Calculated properties

AuIn2 (Fm-3m, #225), external pressure of 2 GPa by GGA-PBEsol => N(E) within ~0.2 eV of EF 0.337 states/eV per atom, mean carrier speed at the Fermi energy 11.54 10⁵ m/s, Hill shear modulus 23.81 GPa, aggregate Young's modulus Y (VRH) 65.19 GPa, second-order elastic constant C11 109.0 GPa, second-order elastic constant C12 69.80 GPa
D022 tantalum trialuminide by r2SCAN meta-GGA => N(E) within ~0.2 eV of EF 0.134 states/eV per atom, Hill shear modulus 115.5 GPa, aggregate Young's modulus Y (VRH) 273.1 GPa, second-order elastic constant C11 269.4 GPa, second-order elastic constant C12 104.2 GPa, second-order elastic constant C13 59.80 GPa
W2IrCu (Pmm2, #25), in the unit cell of W2IrPt by GGA-PBEsol => N(E) within ~0.2 eV of EF 0.671 states/eV per atom, mean carrier speed at the Fermi energy 3.897 10⁵ m/s, direction-averaged Drude plasma frequency 4.802 eV, orientation-averaged ρλ product 10.04 10⁻¹⁶ Ω m²
fcc iridium by vdW-DF2 => N(E) within ~0.2 eV of EF 1.150 states/eV per atom, mean carrier speed at the Fermi energy 6.683 10⁵ m/s, Hill shear modulus 149.7 GPa, aggregate Young's modulus Y (VRH) 377.3 GPa, second-order elastic constant C11 406.1 GPa, second-order elastic constant C12 190.0 GPa; vs observed: shear modulus 200 GPa, Young's modulus 527 GPa (dynamic), C11 580 GPa (fcc, 298 K), C12 242 GPa (fcc, 298 K)
copper (Cu) (Fm-3m, #225), +1% uniaxial deformation along [111] by PBE+D3 => N(E) within ~0.2 eV of EF 0.294 states/eV per atom, mean carrier speed at the Fermi energy 11.05 10⁵ m/s, direction-averaged Drude plasma frequency 9.123 eV, free-carrier plasma energy in the ab plane 9.133 eV, free-carrier plasma energy in the c direction 9.104 eV, orientation-averaged ρλ product 6.566 10⁻¹⁶ Ω m²; vs observed: unstrained Cu (Fm-3m): plasma energy 9.3 eV (bulk), plasma energy 8.76 eV (Drude fit to optical data)
1T-LiTiSe2 by GGA-PBEsol => N(E) within ~0.2 eV of EF 0.561 states/eV per atom, mean carrier speed at the Fermi energy 3.506 10⁵ m/s, direction-averaged Drude plasma frequency 3.552 eV, free-carrier plasma energy in the ab plane 4.124 eV, free-carrier plasma energy in the c direction 1.958 eV, orientation-averaged ρλ product 15.27 10⁻¹⁶ Ω m²
β-brass (CuZn) (Pm-3m), -2% biaxial strain in the (111) plane by GGA-PBEsol => N(E) within ~0.2 eV of EF 0.239 states/eV per atom, mean carrier speed at the Fermi energy 13.03 10⁵ m/s, direction-averaged Drude plasma frequency 9.812 eV, free-carrier plasma energy in the ab plane 9.830 eV, free-carrier plasma energy in the c direction 9.775 eV, orientation-averaged ρλ product 6.972 10⁻¹⁶ Ω m²
SrAl2 (Fd-3m, #227), in the unit cell of SrRh2 by PW91+SOC => N(E) within ~0.2 eV of EF 0.457 states/eV per atom
D022 vanadium trialuminide by WC => N(E) within ~0.2 eV of EF 0.203 states/eV per atom, mean carrier speed at the Fermi energy 2.157 10⁵ m/s
titanium monosilicide (TiSi) (Fm-3m, #225) by optB88-vdW => N(E) within ~0.2 eV of EF 0.284 states/eV per atom, mean carrier speed at the Fermi energy 3.450 10⁵ m/s
B2 YIr (Pm-3m, #221) by DFT-LDA (remark: doubtful: the k-mesh, or the interpolation on it, may be too coarse) => N(E) within ~0.2 eV of EF 0.242 states/eV per atom, mean carrier speed at the Fermi energy 2.358 10⁵ m/s
AgAl (P2/m, #10) by r2SCAN meta-GGA => N(E) within ~0.2 eV of EF 0.311 states/eV per atom
LaAuGe (P6_3mc, #186), (0001)-plane biaxial strain: +1.5% by r²SCAN+SOC (remark: doubtful) => N(E) within ~0.2 eV of EF 0.135 states/eV per atom
B2 AuZn by DFT-LDA => N(E) within ~0.2 eV of EF 0.231 states/eV per atom, mean carrier speed at the Fermi energy 14.92 10⁵ m/s
YRh2Si2 (I4/mmm, #139) by GGA-PBE => N(E) within ~0.2 eV of EF 0.424 states/eV per atom
4H hexagonal metallic silver by SCC-DFTB (tight binding) => N(E) within ~0.2 eV of EF 0.339 states/eV per atom, mean carrier speed at the Fermi energy 11.52 10⁵ m/s